DFT results

compound	case	method	remark	0 K bond dissociation energy [eV]
the gas-phase dissociation IrF(CO)3 → IrF(CO)2 + CO	-	r2SCAN-D4//ωB97X-D3(BJ)	not checked against measurements	1.49
gas-phase dissociation AcOtBu → CH3C(O)OC(CH3)2 + CH3	parent molecule: tert-butyl acetate	B2GP-PLYP-D3(BJ)//ωB97X-D3(BJ)	not checked against measurements	3.63